First-principles data

According to r2SCAN, the (110) face of Ba4Nb14O23 (Cmmm) (outermost layer O, subsurface O, Ba and NbO and, on the other side, outermost layer O, subsurface NbO and NbO) has a γ_avg of 1.18 J/m² and an average tensile surface stress (τ_11 + τ_22)/2 of 0.8 N/m. At the r²SCAN+rVV10 level, a disordered solid solution of GeSSe (37.5% Se) (Pnma) shows a mean atomic volume of 22.1 Å^3/atom. According to r2SCAN, the (100) face of Ti2Sn3 (Cmce) (outermost layer Ti0.75Sn0.75 (out of TiSn), subsurface TiSn2) has an electron work function of 4.12 eV. At the r²SCAN with HSE06 band edges level, a palladium antisite on the calcium site (PdCa) in Ba2CaPd3O6 (Fmmm) (at the allowed chemical potentials that minimize its formation energy) shows a formation energy at the VBM for charge state +1 of 0.79 eV, a formation energy at the VBM for charge state 0 of 1.47 eV, a formation energy at the VBM for charge state -1 of 3.04 eV and a formation energy at the VBM for charge state -2 of 5.41 eV. According to r2SCAN, the (001) face of BaZn5 (Cmcm) (outermost layer 2 Zn, subsurface BaZn3) has an electron work function of 3.71 eV. At the r²SCAN+rVV10 with HSE06 band edges level, a sodium antisite on the potassium site (NaK) in K3Na2SnP3 (Cmce) (8f site at (0, 0.24, 0.18)) shows a transition level ε(0/+) measured from the VBM of 0.11 eV and a transition level ε(0/+) measured down from the CBM of 1.71 eV. According to r2SCAN, the (100) face of Cr3Ga (Pm-3n) (outermost layer half a layer of Cr, subsurface Cr2Ga) has a surface energy of 1.71 J/m². According to r²SCAN+rVV10, the (110) face of Ba6Bi3O (Cmc2_1) (outermost layer Ba, subsurface Bi and Ba) has an outward shift δz of outer Ba atoms with respect to mid-slab of -0.08 Å. At the r²SCAN+rVV10 level, Sn3S4 (C2/m) shows a layer exfoliation energy of 25.4 meV/Å^2, an E_exf of 103 meV per atom and a monolayer ionization potential of 5.56 eV. According to r2SCAN, the (10-14) face of Sr2NBr (R-3m) (outermost layer Sr, subsurface NBr, from the bulk band edges) has an ionization energy of 3.24 eV. According to r2SCAN, a neutral missing manganese atom (VMn) in Mn3ZnC (Pm-3m) (at the Mn-rich extreme) has a defect formation energy without geometry optimisation of 2.17 eV and a net moment change of -3.9 Bohr magnetons. According to r²SCAN with HSE06 band edges, a sulfur-for-nitrogen substitution (SN) in Li3BN2 (P2_1/c) (4e site at (0.49, 0.2, 0.13), most favorable growth conditions for the defect) has a formation energy at the VBM for charge state +1 of 0.55 eV, a formation energy at the VBM for charge state 0 of 3.73 eV and a formation energy at the VBM for charge state -1 of 7.24 eV. At the r²SCAN with HSE06 band edges level, Rh vacancy in Sr2RhTaO6 (I4/m) (in the growth that favours it most) (remark: further charges may be stable) shows an energy of defect formation with the Fermi level at the gap centre of 0.77 eV. At the HSE06 level, W on Hf's site next to Y on Hf's site in monoclinic HfO2 (P21/c) (remark: some electrons of W_Hf(-3) may be the host's own) shows a binding energy E_b (Fermi energy at the conduction band edge, > 0 is attractive) of -0.46 eV. According to r²SCAN+rVV10, the (10-11) surface of RbCeSe2 (R-3m) (ending in half a plane of Rb over Se) has a height of occupied surface states above the valence-band maximum (VBM) of 0.17 eV and a scalar surface stress ½ Tr f (positive if tensile) of 0.3 N/m. According to r²SCAN with HSE06 band edges, a vanadium-for-magnesium substitution in Ca2Mg(PO4)2·2H2O (P-1) has a N_unpaired (q = +3) of 0.00, a N_unpaired (q = +2) of 1, a N_unpaired (q = +1) of 2 and a N_unpaired (q = 0) of 3. According to r2SCAN, a neutral missing chromium atom (VCr) in Cr3Ge (Pm-3n) (at the Cr-rich extreme) has a defect formation energy without geometry optimisation of 0.88 eV and a net moment change of 2.3 Bohr magnetons. According to HSE06, the (10-10) surface of Ca3Al3NbSi2O14 (P321) (ending in O over Ca, from the bulk band edges) has an ionization energy of 8.59 eV. At the r²SCAN with HSE06 band edges level, a magnesium-for-copper substitution (MgCu) in BiCuPdSe3 (P2_12_12_1) (remark: further charges may be stable) shows a transition level ε(0/+) measured from the VBM of 1.00 eV and a transition level ε(0/+) measured down from the CBM of 0.01 eV. At the r²SCAN+rVV10 level, the (100) face of Mn3Sb4(N2H4)2(OH)2S8 (P-1) (outermost layer SbH2S, subsurface H) shows an outward shift δz of outer Sb atoms with respect to mid-slab of 0.03 Å and an outward shift δz of outer S atoms with respect to mid-slab of -0.05 Å. At the r2SCAN level, the (001) surface of CuHg2BSe4 (I-4) (ending in Cu (out of CuHg) over 2 Se) shows an electron work function of 5.53 eV. At the r2SCAN level, the (100) face of CaBiO(PO4) (P-1) (outermost layer BiO2, subsurface O, from the bulk band edges) shows an electron affinity χ of 1.91 eV. According to HSE06, a barium-for-rubidium substitution (BaRb) in RbAg3S2 (C2/m) has a transition level ε(0/+) measured from the VBM of 1.12 eV and a transition level ε(0/+) measured down from the CBM of 0.02 eV. According to r2SCAN, v_O-mediated Cl_O diffusion in tetragonal SnO (3+ charge state) (remark: The lowest form's or the saddle's largest moves, in the smaller cell and then in HSE06, add up to over 0.8 Å, so HSE06's value is less sure) has an E_mig within the (0 0 1) plane of 0.93 eV and an upper bound on the 3D migration barrier of 2.97 eV.